We ran r2SCAN on a (100)-oriented slab of Rb2NiSb2 (thickness ≈ 7 Å, indices referred to the ordered cell, As substituted for the outermost Sb) and found that its E_vac − E_CBM is 1.0 eV. We ran AM05 on the (010) surface of ScBiS2 (space group C2/c) (5.5 Å film) and found that its E_vac − E_CBM is 4.1 eV.